DFT results

| Formula | Space group | System | Method | Remark | Result |
|---|---|---|---|---|---|
| Fe7Co2 | No. 164 | (0001) surface, 14.6-Å-thick slab | r2SCAN+rVV10 | - | surface energy 3.43 J/m² |
| CoAlSi | No. 11 | substitutional palladium impurity at the cobalt site, 1 of 12 replaced | r2SCAN | doubtful: the cell may not be fully relaxed | density of states within about 0.4 eV of the Fermi level 0.430 states/eV per atom |
| BaPbF6 | R-3m | neutral H interstitial, 24-atom cell | r2SCAN+rVV10 | - | theoretical widest gap near the Fermi level 3.063 eV; theoretical gap between filled and empty levels 0.538 eV |
| Cs2AgRhF6 | Fm-3m | (110) surface, 9.3 Å film | HSE06 | - | mean distance to the nearest neighbour 2.223 Å; distance between the film's outermost nuclei 8.903 Å; shortest distance between two atoms 1.940 Å |
| Sc4PSe2S | No. 10 | substitutional chlorine impurity at the sulfur site, 1 of 4 replaced | optB88-vdW | - | density of states within about 0.4 eV of the Fermi level 0.499 states/eV per atom |
| Ti4WCo3 | No. 123 | substitutional hafnium impurity at the titanium site (next to 4 Co, 6 Ti and 4 W), 1 of 16 replaced | PBEsol | - | density of states within about 0.4 eV of the Fermi level 1.020 states/eV per atom |
| CuPt2NiAl4 | Pmmm | - | HSE06 | - | formation energy -0.80 eV per atom |
| Sc5Co2In4 | No. 55 | (100) surface, 11.2-Å-thick slab | LDA | doubtful: it includes the strain energy of another functional's geometry | surface energy 1.43 J/m² |
| SiGe3O8 | No. 9 | - | SevenNet-l3i5+D3(BJ) (machine-learned potential) | - | volume 12.9 Å³ per atom |
| lithium tantalate | No. 2 | substitutional fluorine impurity at the oxygen site (site 2 of 3), 1 of 18 replaced | HSE06 | - | lattice constant a 5.108 Å; lattice constant b 5.246 Å; lattice constant c 5.284 Å; mean distance from the doped site to its 3 nearest neighbours 2.166 Å; change in volume per atom 1.017 % |
| CuGaSiSe4 | I-4 | neutral Li interstitial, 35-atom cell, from the pure elements | vdW-DF-C09 | doubtful: it includes the strain energy of another functional's geometry | formation energy -0.33 eV |
| TaMo | No. 129 | (100) surface, 8.0-Å-thick slab | PBEsol | - | surface energy 3.57 J/m² |